First-principles data

## Zr3CoNi2Al3 in No. 189, (10-10) facet, 17.6 Å film
HSE12 results
calculated energy gap: 0.00 eV

## FeRh4Si2 in No. 166, (0001) facet, 19.9 Å film
r2SCAN results
calculated energy gap: 0.00 eV